Simulation summary

LaYGeI$_{2}$ (space group R3m, No. 160), atomically thin sheet, 1 layer
functional: SevenNet-0+D3(BJ) (machine-learned potential)
cleaving energy: 0.2 J/m2